When a surface Ga atom (bonded to 5 O; 4.4 Å below the adsorbate-free surface's top heavy atom) beside intact adsorbed BCl3 on a-InGaZnO4 (6.9 OH/nm²) (adsorbed at an areal density of 0.86/nm²) is calculated with PBEsol ΔSCF on r2SCAN+rVV10 geometries (remark: its lab check passed, but had no case like this; one small patch, and a learned potential made the glass; the surface is metastable, as it has a lower form; a bond of the surface opens), the Ga 2p3/2 binding energy shift relative to the substrate peak is 0.21 eV.

When the O atom (of those within 4 Å) whose 1s level changes most at an O vacancy holding two H (charge 0) in a-InGaZnO (In:Ga:Zn = 10:1:1) is calculated with HSE06 on r2SCAN geometries (remark: such values missed their lab check; a learned potential made the glass), the mean magnitude of the ¹⁷O quadrupolar coupling constant C_Q over 4 sites is 3.65 MHz, the smallest absolute ¹⁷O NQCC (C_Q) of 4 oxygen sites is 2.05 MHz, the largest absolute ¹⁷O NQCC (C_Q) of 4 oxygen sites is 6.52 MHz and the variability (1 SD) in the magnitude of the ¹⁷O QCC (C_Q) across 4 sites is 2.10 MHz.

When the Σ31 (7-32)[11-2] symmetric tilt grain boundary in fcc Rh is calculated with RPBE (remark: the same calculation in r2SCAN missed its lab check), the γ_GB is 1.201 J/m².

We ran ωB97M-V//ωB97X-D3(BJ) on the gas-phase dissociation CF2=CFCH=CH2⁺ → CH2CCFCF2⁺ + H (parent molecule: 1,1,2-trifluoro-1,3-butadiene) (remark: not checked against measurements) and found that its dissociation energy at 0 K is 3.12 eV.

We ran r2SCAN-D4//ωB97X-D3(BJ) on the gas-phase dissociative electron attachment e⁻ + InBr3(SMe2) → InBr3⁻ + Me2S (remark: not checked against measurements) and found that its thermochemical onset at 0 K is -1.43 eV.

We ran transition-state theory on rev-vdW-DF2//r2SCAN+rVV10 on the reaction Ru(EtCp)2 → C14H17Ru* + H* (by C-H scission; Ru(EtCp)2 = bis(ethylcyclopentadienyl)ruthenium) at a full inhibitor layer of acetylacetone (enol) (bound by Hacac → C5H7O2* + ½ H2; 2.7 per nm²), less one molecule per cell, on clean (111) facet of Cu (1.48 nm² periodic slab, gas held at 10 Pa) (remark: not checked against measurements; assumes that the H is carried off; the inhibitors move aside, over an unknown barrier; with estimated vibrations) and found that its log10 of the site-normalised net rate (s⁻¹) at 150 °C, parallel reactions not considered is -13.6, its log10 of the site-normalised net rate (s⁻¹) at 250 °C, parallel reactions not considered is -11.1 and its log10 of the site-normalised net rate (s⁻¹) at 350 °C, parallel reactions not considered is -9.4.

When H2 adsorbed on OH-terminated a-TiO2 (4.1 groups/nm²) following O–H* + Ru(tmm)(CO)3(g) → O–Ru(CO)3(tmm·H)* (1.46 nm² periodic slab, gas held at 10 Pa) is calculated with transition-state theory on r2SCAN+rVV10 (remark: not checked against measurements; one patch of a glass that a learned potential made), the log10 θ_eq of the intact molecule at 250 °C, neglecting reactions is -8.5.

When the reaction BC* → B* + C* on Al/Co-terminated CoAl(110) is calculated with harmonic transition-state theory on RPBE//rev-vdW-DF2 (remark: the saddle has no imaginary mode on a rigid slab), the base-10 logarithm of the forward reaction rate constant in s⁻¹ at 200 °C is 1.0, the base-10 logarithm of the forward reaction rate constant in s⁻¹ at 300 °C is 3.1, the base-10 logarithm of the forward reaction rate constant in s⁻¹ at 400 °C is 4.6 and the log10 of the site-normalized backward rate constant in s⁻¹ at unit coverages, 300 °C is -1.5.

We ran PBEsol on diffusion of the Si self-interstitial along the (114)[1-10] symmetric tilt grain boundary in C11b WSi2 (remark: not checked against measurements) and found that its ΔE_m ([1-10]) is 0.24 eV.

We ran PBEsol on HSE06 geometries on a nitrogen–gold defect pair (N(Si)–Au(Si)) in silicon-I (charge +1, spin 1/2, about C1 symmetry, nucleus: Si with 4 Si at 2.32 to 2.36 Å, 6.09 Å from the atom with the most spin) (remark: the isotropic part lacks core polarization) and found that its ²⁹Si isotropic hf coupling (A_xx + A_yy + A_zz)/3 is -10.5 MHz and its silicon-29 dipolar hyperfine coupling constant (A∥ − A_iso)/2 is -4.41 MHz.

We ran RPBE + transition-state theory with r2SCAN vibrations on the Hf vacancy on Si-terminated C49 HfSi2(021) (ideal bulk-truncated surface) (remark: the same calculation in r2SCAN missed its lab check on pure metals' adatoms; its lowest form is Si vacancy plus Hf vacancy plus Si adatom; a lower path may exist; a lower form of the defect may exist; another, rearranged cut of this plane is lower; this ideal face wouldn't be stable in equilibrium) and found that its decimal logarithm of the defect diffusivity in cm²/s for surface migration along [100] at 300 °C is -24.6, its log10 of the surface mass-transport diffusivity δD (cm³/s) at 100 °C along [100], stoichiometric crystal is -57.8, its log10 of the surface mass-transport diffusivity δD (cm³/s) at 300 °C along [100], stoichiometric crystal is -40.5 and its log10 of the surface mass-transport diffusivity δD (cm³/s) at 400 °C along [100], stoichiometric crystal is -35.7.

We ran r2SCAN on an O atom (bonded to 3 Ga; 3.77 Å from the defect) at interstitial H (charge +1; as a hydroxyl; nearest metals Ga at 2.4 Å, Ga at 2.6 Å, Ga at 2.6 Å, Ga at 3.1 Å and Ga at 3.4 Å) in amorphous form of Ga2O3 (remark: not checked against measurements; a learned potential made the glass; includes a lasting rearrangement of the glass; without the cell's charged background, about 0.2 eV higher per unit of positive charge; with the core hole its sign may differ) and found that its ΔE_B(O 1s, initial state) with respect to the pristine-film O average is 0.66 eV and its initial-state chemical shift of the O 1s XPS binding energy from the same atom's defect-free value is 0.19 eV.